With a dielectric-dependent hybrid + spin-orbit coupling, we obtain for the interface of β-AlxIn1−xGaO3 (x = 0.5) with β-Al0.5In0.25Ga1.25O3 on β-Ga2O3(001) (remark: this method failed a lab check: barrier for holes) an Ev(β-Al0.5In0.5GaO3) - Ev(β-Al0.5In0.25Ga1.25O3) of 0.138 eV.
Calculations on the interface of SrTiO3 with SrxPb1−xTiO3 (x = 0.5) on KTaO3(001) with a dielectric-dependent hybrid + spin-orbit coupling yield an Ev(SrTiO3) - Ev(Sr0.5Pb0.5TiO3) of -0.669 eV, a theoretical bandgap of SrTiO3 of 3.371 eV and a theoretical bandgap of Sr0.5Pb0.5TiO3 of 2.618 eV.